When Ba₂MnFeO₆ (P4/mmm) is calculated with DFT-PBEsol, the cell volume per atom is 11.7 Å³/atom.